Simulation summary

## chlorine-passivated Ge(100)-2×1 surface with a single Cl on every dimer atom, O atom (in O4Ru; bonded to Ru, and to Ge of the surface; one of 2 alike) of reacted RuO4 (inserted into a surface bond), coverage 0.78 × 10¹⁴ cm⁻²
HSE06 ΔSCF on r2SCAN+rVV10 geometries results
remark: its lab check passed, but had no case like this; other products may be lower; less sure, as electrons probably drifted into a level that the hole pulls down
BE(O 1s) relative to E_vac of the surface prior to adsorption (single-line experimental calibration): 535.95 eV

## hydroxylated anatase TiO2(001) at a terminal OH coverage of 4.7 nm⁻², surface O atom (bonded to Ti, and to Ti of the adsorbate; accepting an H bond from O; level with the adsorbate-free surface's top heavy atom) beside the adsorbed product of the step O-Ti(NMe2)3* + OH → O-Ti(NMe2)2(OH)* + NMe2 (earlier: Ti(NMe2)4 binds at O-H and loses NMe2 as HNMe2), coverage 0.78 × 10¹⁴ cm⁻²
r2SCAN ΔSCF on r2SCAN+rVV10 geometries results
remark: its lab check passed, but had no case like this; the real surface's full reconstruction is left out; the product may have lower forms
BE(O 1s) relative to E_vac of the surface prior to adsorption (single-line experimental calibration): 535.62 eV
O 1s BE shift from the substrate signal: -0.03 eV
initial-state term of ΔEB(O 1s) relative to the substrate line: -0.36 eV
final-state term of ΔEB(O 1s) relative to the substrate peak: 0.33 eV